Ba2Cu(OH)6 (P2_1/c)
functional: r²SCAN shifted to the HSE06 gap
photon energy hν at the 1 per micron onset of direct absorption: 4.38 eV
theoretical energy difference ΔE (absorption onset minus band gap): 0.07 eV
photon energy hν at the 10 per micron onset of direct absorption: 6.20 eV
direct optical absorption coefficient α at λ = 589 nm: 0.00 per μm
photovoltaic efficiency limit of a 0.5 μm film from direct optical transitions: 0.0 %

Ti3GaCN (P-3m1)
functional: r²SCAN
ħω_p: 2.60 eV
Fermi velocity vF (rms): 2.74 ×10⁵ m/s
ρ·λ: 21.2 ×10⁻¹⁶ Ω m²
minimum plasma frequency: 1.44 eV
maximum plasma frequency: 3.01 eV
ρλ product along the best axis: 15.9 ×10⁻¹⁶ Ω m²

In2CrTiF8 (P-1)
functional: r²SCAN+U+rVV10
theoretical VBM–CBM gap: 1.77 eV

Ba2Pt (P4_2/mnm)
functional: r²SCAN
shear modulus G: 11.2 GPa
Young's modulus: 29.3 GPa
Poisson's ratio (μ): 0.31
crystal density: 5.96 g/cm3
bulk modulus of elasticity: 25.6 GPa
universal anisotropic index: 0.31

Ca6Pd5Cu (Immm)
functional: r²SCAN
average volume per atom: 21.6 Å³/atom

Mn3Pd2Au (P4/mmm)
functional: r²SCAN
Mn 3d PDOS at EF (states/eV/Mn atom): 0.15
Pd 4d PDOS at EF (states/eV/Pd atom): 0.066
Au 5d PDOS at EF (states/eV/Au atom): 0.10

EuNi2P4 (Fddd)
functional: r²SCAN
highest spin moment in any atom-centred sphere: 6.74 μB

CaMg4Si3 (P4/mmm)
functional: r²SCAN
ε″ (interband, 3 eV): 23
ε″ (interband, 5 eV): 6.7

Sc5Ni4Si6 (Immm)
functional: r²SCAN
C11: 240 GPa
C12: 92.8 GPa
C13: 65.5 GPa
C22: 259 GPa
C23: 81.3 GPa
C33: 227 GPa

C7H9Br4NTi (Aea2)
functional: r²SCAN + SOC
VB spin splitting: 14 meV
linear spin-splitting coefficient for holes: 0.15 eV Å
CB spin splitting: 8 meV

MFM-300(V(IV)) (C16H6O10V2)
functional: r²SCAN+rVV10
C11: 48.9 GPa
C12: 47.0 GPa
C13: 18.6 GPa
C33: 130 GPa
C44: 24.7 GPa
C66: 22.5 GPa

Rb2RuBr2F4 (P-1), ruthenium-99 Mössbauer spectra
functional: r²SCAN
isomer shift at Ru nuclei with respect to a metallic Ru absorber: -0.32 mm/s
Mössbauer quadrupole coupling of ruthenium: 1.42 mm/s
Vzz(Ru): 18.4 ×10²¹ V/m²
Ru quadrupolar asymmetry parameter ηQ: 0.26

La2Co2Ni15 (R-3m)
functional: r²SCAN
mean Bader atomic volume of lanthanum: 18.9 Å³
mean Bader atomic volume of cobalt: 11.3 Å³
mean Bader atomic volume of nickel: 12.2 Å³

C15H13ClN4O4 (P-1)
functional: r²SCAN+rVV10
average C Bader charge: 0.29 e
average H Bader charge: 0.14 e
average O Bader charge: -1.05 e
average N Bader charge: -1.31 e
average Cl Bader charge: 3.29 e

Y6C2OS3 (C2/m)
functional: r²SCAN
real part of the relative permittivity at 633 nm: 4.7
ε″(633 nm): 2.2

NiRhZn (P-3m1)
functional: r²SCAN
magnetization: 0.34 T
degree of spin polarisation at the Fermi energy: -52 %

Y4SnC2S (P-6m2)
functional: r²SCAN
Vzz(Sn): -40.7 ×10²¹ V/m²
Sn quadrupolar asymmetry parameter ηQ: 0.00
Vzz(C): 0.44 ×10²¹ V/m²
C quadrupolar asymmetry parameter ηQ: 0.00
Vzz(S): 1.83 ×10²¹ V/m²
S quadrupolar asymmetry parameter ηQ: 0.00

K2Cr2TiTe6 (C2/m)
functional: r²SCAN+rVV10
current spin polarization: 97 %

Y4NS2 (R-3m)
functional: r²SCAN
mean Bader atomic volume of yttrium: 18.6 Å³
mean Bader atomic volume of nitrogen: 17.7 Å³
mean Bader atomic volume of sulfur: 25.6 Å³

Ti5Ta (Cm)
functional: r²SCAN
net magnetic moment μ: 0.00 μB per atom

cubic Laves phase PuAl2
functional: r²SCAN
unscreened free-electron (Drude) plasma energy: 4.15 eV
energy of the lowest plasmon mode: 14.29 eV
−ε′/ε″ (633 nm): 0.06
solar energy absorption of an opaque layer: 40 %
daylight transmittance of a 10 nm film: 23 %
interband ε2 averaged over 800–2500 nm: 43

CuInTeS (I2_12_12_1)
functional: r²SCAN+rVV10
C44: 29.7 GPa
C55: 31.4 GPa
C66: 35.2 GPa

Ca3Fe2Cu2As4 (P2/c)
functional: r²SCAN
mean Bader atomic volume of calcium: 13.7 Å³
mean Bader atomic volume of iron: 14.4 Å³
mean Bader atomic volume of copper: 16.9 Å³
mean Bader atomic volume of arsenic: 28.6 Å³

BaPtIn3 (I4mm)
functional: r²SCAN
reflectivity for light of wavelength 450 nm: 43 %
reflectivity for light of wavelength 550 nm: 58 %
reflectivity for light of wavelength 633 nm: 67 %
reflectivity for light of wavelength 650 nm: 68 %

Ag2InBSe4 (I-4)
functional: r²SCAN
electron band mass: 0.13 m_0

La4SnSe3 (I4/mmm)
functional: r²SCAN+rVV10
ΔHf: -1.96 eV atom⁻¹

CaPd2Zn3 (Cmcm)
functional: r²SCAN
spectral width of the hyperbolic regime: 0.00 eV
interband ε2 averaged over 800–2500 nm: 39

Fe3Sn2Ge (P6/mmm)
functional: r²SCAN
ε″ (interband, 3 eV): 9.3
ε″ (interband, 5 eV): 12

NbNiRh (Amm2)
functional: r²SCAN
DOS at the Fermi level: 0.52 per eV per atom

MnIn5I7 (Cm)
functional: r²SCAN+U+rVV10
mean Bader atomic volume of manganese: 15.9 Å³
mean Bader atomic volume of indium: 33.2 Å³
mean Bader atomic volume of iodine: 48.9 Å³

Ca3Au8Sb3 (C2/m)
functional: r²SCAN
Ca 3d PDOS at EF (states/eV/Ca atom): 0.24
Au 5d PDOS at EF (states/eV/Au atom): 0.083
Sb 5s PDOS at EF (states/eV/Sb atom): 0.023
Sb 5p PDOS at EF (states/eV/Sb atom): 0.48

Rb3KTl4Cl8 (R-3m)
functional: r²SCAN+rVV10
ΔHf: -1.72 eV atom⁻¹